Simulation summary

| formula | system | theory | remark | mean Bader net atomic charge on gadolinium [e] | mean Bader net atomic charge on hafnium [e] | mean Bader net atomic charge on zirconium [e] | mean Bader net atomic charge on oxygen [e] |
|---|---|---|---|---|---|---|---|
| Gd-doped antipolar orthorhombic Pbca Hf₀.₅Zr₀.₅O₂ with 18.8% Gd on the cation sites and 4.69% charge-compensating O vacancies on the O sites | unstressed, disorder represented by a single Hf₁₃Zr₁₃Gd₆O₆₁ quasirandom cell | r2SCAN+rVV10 | the antipolar phase is strongly distorted; a more distorted form of the stress-free antipolar phase is lower | 2.21 | 2.72 | 2.68 | -1.37 |